{"compound": "VW (100)", "space_group": "Cmmm", "system": "film 9.3 angstroms in thickness", "method": "GGA-PBE", "density of states within about 0.2 eV of the Fermi level [states/eV per atom]": 1.748}
{"compound": "CoRu (001)", "space_group": "Cmcm", "system": "film 11.7 angstroms in thickness", "method": "DFT-LDA", "density of states within about 0.2 eV of the Fermi level [states/eV per atom]": 1.528, "spin polarisation near the Fermi level [%]": -3.20, "largest spin moment on one atom [μB]": 1.069}
{"compound": "FeNiB2", "space_group": "Amm2", "system": "(010) surface, 4.3 Å film", "method": "GGA-PBEsol", "density of states within about 0.2 eV of the Fermi level [states/eV per atom]": 0.753, "spin polarisation near the Fermi level [%]": -24.89, "largest spin moment on one atom [μB]": 1.766}
{"compound": "dhcp Al (101̄0)", "system": "film 9.9 angstroms in thickness", "method": "GGA-PBEsol", "density of states within about 0.2 eV of the Fermi level [states/eV per atom]": 0.436}